DFT results

| crystal | symmetry | system | functional | result |
|---|---|---|---|---|
| Ni₂PaCaP₂ | P3̄m1, no. 164 | - | DFT-r2SCAN | band centre from the Fermi level (filled shells, P 3p) -3.73 eV |
| In₅NiMg | P4/mmm, no. 123 | - | DFT-r2SCAN | volume 22.0 Å³ per atom |
| Al₂RhZr₆ | P6̄2m, no. 189 | - | DFT-r2SCAN | mean interband ε2 from 800 to 2500 nm 30 |
| VZn₂N₃ | Cmc2₁, no. 36 | - | DFT-r2SCAN | shear modulus 67.1 GPa; Young's modulus 178 GPa; Poisson ratio 0.33; density 5.40 g/cm³; hydrostatic bulk modulus 170 GPa; universal anisotropy index 0.07 |
| Al₇Zr | Fm3̄m, no. 225 | - | DFT-r2SCAN | permittivity at 633 nm (ε1) -24; permittivity at 633 nm (ε2) 20 |
| iridium monoboride | P6₃/mmc, no. 194 | - | DFT-r2SCAN | states at Fermi level with spin-orbit coupling 0.14 per eV per atom; cohesive energy with spin-orbit coupling 6.49 eV/atom |
| Y5CuAl4 | P4/mmm | - | DFT-r2SCAN | permittivity at 633 nm (ε1) 0.64; permittivity at 633 nm (ε2) 29 |
| Mn₂Rb₃F₇ | I4/mmm, no. 139 | - | r2SCAN+U | net magnetic moment 0.00 μB per atom |
| SnMgCa₃ | Cmcm, no. 63 | 119Sn Mössbauer spectrum | DFT-r2SCAN | isomer shift against CaSnO3 or SnO2 (Sn) 1.80 mm/s; quadrupole splitting (Sn) 0.68 mm/s; field gradient Vzz (Sn) -7.95 ×10²¹ V/m²; field gradient's asymmetry (Sn) 0.43 |
| ordered Cs₀.₂Na₀.₈Br | C2/m, no. 12 | - | r2SCAN+rVV10 shifted to the HSE06 gap | refractive index at 589 nm (nearly perpendicular to the bc plane) 1.69; refractive index at 589 nm (along b) 1.69; refractive index at 589 nm (at 10° from c) 1.71 |
| CaMg2Au2Ga2 | R-3m | - | DFT-r2SCAN | states at the Fermi level 0.36 per eV per atom |
| Ce₃NaRb₃S₈ | R3̄m, no. 166 | - | r2SCAN+rVV10 | volume 29.4 Å³ per atom |
| Fr₂Te₂Se₃ | C2/m, no. 12 | - | r2SCAN+rVV10 | nearest neighbours (Te–Se) 2.79 Å; nearest neighbours (Fr–Se) 3.66 Å |
| Tb3O2(SeO3)2Cl | Pnma | - | DFT-r2SCAN | electron density of states mass 4.5 m_e; effective density of conduction states at 300 K 2.4e+20 per cm³; distance to the next conduction band 0.00 eV; hole mass 2.5 m_e; hole density of states mass 5.0 m_e; effective density of valence states at 300 K 2.8e+20 per cm³ |
| CaSn3I8 | R-3m | - | r2SCAN+rVV10 | volume 40.6 Å³ per atom |
| AlGaZn₂Ca | Imm2, no. 44 | - | DFT-r2SCAN | mean Bader basin volume (Ca) 14.3 Å³; mean Bader basin volume (Zn) 20.4 Å³; mean Bader basin volume (Ga) 25.6 Å³; mean Bader basin volume (Al) 13.4 Å³ |